At the DFT-r2SCAN level, LaNiGa6 (P4/mmm) shows an average Bader charge of La of 1.43 e, an average Bader charge of Ni of -0.57 e and an average Bader charge of Ga of -0.14 e.
According to DFT-r2SCAN, the Sm-Co-Ga compound Sm$_{2}$Co$_{3}$Ga$_{9}$ (Cmcm) has a volume per atom of 16 Å³ per atom.
At the DFT-r2SCAN level, O$_{12}$Rb$_{2}$SnTe$_{3}$ (R-3m) shows an electron density-of-states effective mass of 0.31 m_0, an effective density of states in the conduction band at room temperature of 4.4e+18 per cm³, a CB1–CB2 separation of 4.14 eV, a hole mass of 3.5 m_0, a hole DOS mass m$_{dh}$ of 9.7 m_0 and an effective density of states at the valence band edge at room temperature of 7.6e+20 per cm³.
At the DFT-HSE06 level, Ag$_{2}$H$_{3}$N$_{11}$ (P2$_{1}$/c) shows a computed minimum direct energy gap of 4.92 eV and a computed electronic band gap E$_{g}$ with SOC included of 4.87 eV.